Simulation summary

Calculations on Nb2Ir2SnGe (Pm) with DFT (r2SCAN) yield a b-axis hole effective mass of 0.68 mₑ, a hole effective mass at 9° from the a* axis of 0.74 mₑ and a hole band mass in a direction inclined at 9° to [001] of 0.82 mₑ.